{"formula": "Ba₂ZrTiO₆", "sg": "Fm3̄m, cubic", "case": "(210) facet, a half-occupied layer of Ba₂O₂ termination above ZrTiO₄, from the bulk band edges", "xc": "HSE06 hybrid DFT", "E_vac − E_VBM [eV]": 6.57}
{"formula": "Heusler Ru₂TiSn", "sg": "Fm3̄m, cubic", "case": "(100) facet, a half-occupied layer of Ru termination above TiSn, from the bulk band edges", "xc": "r2SCAN meta-GGA", "E_vac − E_VBM [eV]": 3.13}
{"formula": "CuGaTeSe", "sg": "I2₁2₁2₁, orthorhombic", "case": "(011) facet, Se termination above Ga, from the bulk band edges", "xc": "r2SCAN+rVV10", "E_vac − E_VBM [eV]": 5.06}
{"formula": "La₃MnAlS₇", "sg": "P6₃, hexagonal", "case": "(101̄0) facet, S termination above S and La, from the bulk band edges", "xc": "HSE06 hybrid DFT", "E_vac − E_VBM [eV]": 6.27}
{"formula": "BaFe₄O₇", "sg": "P6₃/m, hexagonal", "case": "(101̄1) facet, a half-occupied layer of O termination above Ba (out of BaO₂), 2 O (out of BaO₂), Fe, Fe, O, a half-occupied layer of O and Fe, from the bulk band edges", "xc": "HSE06 hybrid DFT", "E_vac − E_VBM [eV]": 6.47}
{"formula": "BaNbF₇", "sg": "P2₁/m, monoclinic", "case": "(101̄) facet, F termination above 2 F, F, Nb, Ba and 2 F, from the bulk band edges", "xc": "HSE06 hybrid DFT", "E_vac − E_VBM [eV]": 10.84}
{"formula": "Ga(NH₃)F₃", "sg": "Aem2, orthorhombic", "case": "(100) facet, a half-occupied layer of F termination above H, from the bulk band edges", "xc": "r2SCAN+rVV10", "E_vac − E_VBM [eV]": 8.82}
{"formula": "Al₄Sb₃As", "sg": "P4̄3m, cubic", "case": "(100) facet, a half-occupied layer of Sb termination above 2 Al, from the bulk band edges", "xc": "HSE06 hybrid DFT", "E_vac − E_VBM [eV]": 5.45}
{"formula": "C₆H₁₂Ga₄O₁₈P₆", "sg": "P1̄, triclinic", "case": "(011) facet, a half-occupied layer of O termination above O, P, H, GaHO, a half-occupied layer of O and C, from the bulk band edges", "xc": "r2SCAN+rVV10", "E_vac − E_VBM [eV]": 10.53}
{"formula": "Ba₃P₆O₆N₈", "sg": "P3̄, trigonal", "case": "(101̄0) facet, P termination above O, from the bulk band edges", "xc": "HSE06 hybrid DFT", "E_vac − E_VBM [eV]": 5.73}
{"formula": "Mn₂TiO₆", "sg": "P3̄1m, trigonal", "case": "(0001) facet, a half-occupied layer of Ti termination above 3 O, from the bulk band edges", "xc": "r2SCAN+U", "E_vac − E_VBM [eV]": 8.62}
{"formula": "BaV(PO₄)₂", "sg": "C2/m, monoclinic", "case": "(100) facet, O termination above O, from the bulk band edges", "xc": "HSE06 hybrid DFT", "E_vac − E_VBM [eV]": 8.85}
{"formula": "beta-Li3TaO4", "sg": "C2/c", "case": "(110) surface, ending in Li2O2 over Li, from the bulk band edges", "xc": "HSE06 hybrid DFT", "E_vac − E_VBM [eV]": 6.97}
{"formula": "InAlN₂", "sg": "Pna2₁, orthorhombic", "case": "(010) facet, N termination above InAl, from the bulk band edges", "xc": "r2SCAN meta-GGA", "E_vac − E_VBM [eV]": 5.94}
{"formula": "huntite-type TbFe₃(BO₃)₄", "case": "(112̄3) facet, O (out of BO) termination above a half-occupied layer of B, Tb, O (out of 3 O), O, O, a half-occupied layer of Fe, BO, 2 O, a half-occupied layer of O and Fe, from the bulk band edges", "xc": "r2SCAN+U", "remark": "4f levels left out", "E_vac − E_VBM [eV]": 7.08}
{"formula": "SrGa₂S₄", "sg": "Cccm, orthorhombic", "case": "(010) facet, a half-occupied layer of Sr termination above S, from the bulk band edges", "xc": "HSE06 hybrid DFT", "E_vac − E_VBM [eV]": 4.99}
{"formula": "As4Se2S3", "sg": "C2/c", "case": "(010) surface, ending in S over Se2S2, from the bulk band edges", "xc": "HSE06 hybrid DFT", "E_vac − E_VBM [eV]": 5.38}
{"formula": "Bi₃O₂S₃", "sg": "I4/mmm, tetragonal", "case": "(118) facet, S termination above Bi, Bi and O₂S₂, from the bulk band edges", "xc": "HSE06 hybrid DFT", "E_vac − E_VBM [eV]": 4.81}
{"formula": "Bi2AlSe2BrCl4", "sg": "P-1", "case": "(101) surface, ending in half a plane of Br over Cl, from the bulk band edges", "xc": "HSE06 hybrid DFT", "E_vac − E_VBM [eV]": 7.05}
{"formula": "BaCuO₂(O₂)", "sg": "P1̄, triclinic", "case": "(100) facet, O termination above O and O, from the bulk band edges", "xc": "r2SCAN meta-GGA", "E_vac − E_VBM [eV]": 5.09}
{"formula": "ZnBeSe₂", "sg": "P4̄m2, tetragonal", "case": "(100) facet, ZnSe termination above BeSe, from the bulk band edges", "xc": "r2SCAN meta-GGA", "E_vac − E_VBM [eV]": 5.84}
{"formula": "BaIn2O4", "sg": "P21/c", "case": "(011) surface, ending in O (out of BaIn2O2) over BaIn2O (out of BaIn2O2) and 2 O, from the bulk band edges", "xc": "HSE06 hybrid DFT", "E_vac − E_VBM [eV]": 5.96}
{"formula": "YAgZrS₄", "sg": "Imma, orthorhombic", "case": "(011) facet, a half-occupied layer of Y termination above Ag, from the bulk band edges", "xc": "r2SCAN meta-GGA", "E_vac − E_VBM [eV]": 4.23}
{"formula": "Pb(OH)Cl", "sg": "Pnma, orthorhombic", "case": "(101) facet, Cl termination above H, from the bulk band edges", "xc": "HSE06 hybrid DFT", "E_vac − E_VBM [eV]": 6.70}